| formula | space group | method | result |
|---|---|---|---|
| Ca2TaN3 | Cmc21 | r²SCAN | electron density of states mass 3.2 m_e; effective density of conduction states at 300 K 1.4e+20 per cm³; distance to the next conduction band 0.02 eV; hole mass 4.4 m_e; hole density of states mass 5.8 m_e; effective density of valence states at 300 K 3.5e+20 per cm³ |
| Ta2Nb5W | I4/mmm | r²SCAN | volume 18 Å³ per atom |